We ran LDA on RbGaGeBr2Cl4 [C2] (remark: doubtful: the cell and its end members may not have kept one structure) and found that its excess enthalpy over a mechanical mixture of P312 RbGaGeBr6 and P312 RbGaGeCl6 is -3.136 meV atom⁻¹.